Sc<sub>3</sub>ZrRu<sub>4</sub> (R-3m, #166) by DFT (r2SCAN) → 3d-projected electron count per Sc site in the occupied bands 1.8, occupied Sc 3d band centre relative to E<sub>F</sub> -1.82 eV, 4d-projected electron count per Zr site in the occupied bands 2.9, occupied Zr 4d band centre relative to E<sub>F</sub> -2.32 eV, 4d-projected electron count per Ru site in the occupied bands 7.5, occupied Ru 4d band centre relative to E<sub>F</sub> -1.79 eV
Ba<sub>2</sub>Sr<sub>5</sub>B<sub>4</sub>S<sub>13</sub> (C2/c, #15) by DFT (r2SCAN) → enthalpy of formation -1.70 eV atom⁻¹
C<sub>12</sub>H<sub>22</sub>N<sub>2</sub>O<sub>3</sub>S (Pc, #7) by hybrid DFT (HSE06) → calculated direct band gap 4.64 eV, calculated E<sub>gap</sub> with SO coupling 4.62 eV
Cu<sub>5</sub>Au (Cmmm, #65) by DFT (r2SCAN) → 44 component of the elastic stiffness tensor in Voigt notation 73.3 GPa, 55 component of the elastic stiffness tensor in Voigt notation 78.8 GPa, 66 component of the elastic stiffness tensor in Voigt notation 73.1 GPa
Ba<sub>3</sub>CaMg (Pm-3m, #221) by DFT (r2SCAN) → cell volume per atom 51.8 Å³ per atom
C<sub>8</sub>H<sub>9</sub>N<sub>3</sub> (P2<sub>1</sub>/c, #14) by r2SCAN+rVV10 → VB1–VB2 splitting 0.00 eV
Mn<sub>3</sub>VSb<sub>2</sub>(PO<sub>4</sub>)<sub>6</sub> (R3, #146) by r2SCAN+U → m<sub>e</sub>* (DOS) 11 m₀, N<sub>C</sub> (300 K) 8.7e+20 cm⁻³, gap to the next-higher conduction band in the same spin channel 0.00 eV, energy of the opposite-spin conduction band minimum above the CBM 0.04 eV, m<sub>h</sub>* 6.1 m₀, m<sub>dh</sub>* 7.5 m₀
AuSc4Se2S (P2/m) by DFT (r2SCAN) → enthalpy of formation -1.61 eV atom⁻¹
Rb<sub>3</sub>LaTe<sub>2</sub>O<sub>9</sub> (P6<sub>3</sub>/mmc, #194) by DFT (r2SCAN) → average Bader volume of Rb 24.0 Å3, average Bader volume of La 18.5 Å3, average Bader volume of Te 8.9 Å3, average Bader volume of O 15.5 Å3
TmTe2 (P4/nmm) by r2SCAN+rVV10 → average Bader volume of Tm 16.4 Å3, average Bader volume of Te 33.7 Å3
cubic RbLi₄Ag₃Cl₁₂ (Im3̄) by hybrid DFT (HSE06) → calculated energy gap 0.00 eV
Tl2CeU3O12 (R-3m) by DFT (r2SCAN) → V<sub>zz</sub>(Tl) -5.10 ×10²¹ V/m², quadrupole asymmetry parameter for thallium 0.00, V<sub>zz</sub>(Ce) 1.17 ×10²¹ V/m², quadrupole asymmetry parameter for cerium 0.00, V<sub>zz</sub>(U) -26.5 ×10²¹ V/m², quadrupole asymmetry parameter for uranium 0.11
K7NbAs4 (Pmn21) by r2SCAN+rVV10 shifted to the HSE06 gap → zero-frequency electronic refractive index 2.50, electronic dielectric constant 6.26, refractive index at a wavelength of 589 nm 3.46, birefringence Δn at long wavelengths 0.046, 589 nm birefringence 0.209, threshold energy for direct absorption of 1 per micrometer 1.96 eV
NiPdZnAl (P4mm, #99) by DFT (r2SCAN) → distance between the nearest nickel and aluminum atoms 2.47 angstrom, distance between the nearest nickel and zinc atoms 2.50 angstrom, distance between the nearest palladium and aluminum atoms 2.60 angstrom
Au<sub>2</sub>InSb (Pm, #6) by hybrid DFT (HSE06) → calculated E<sub>gap</sub> with SO coupling 0.00 eV
SrAu9Zn2 (I41/amd) by DFT (r2SCAN) → V<sub>zz</sub>(Sr) -0.81 ×10²¹ V/m², quadrupole asymmetry parameter for strontium 0.00, Sr quadrupolar coupling constant C<sub>Q</sub> (absolute value) 5.98 MHz, frequency of the uppermost Sr NQR line 0.997 MHz, V<sub>zz</sub>(Zn) 2.85 ×10²¹ V/m², quadrupole asymmetry parameter for zinc 0.39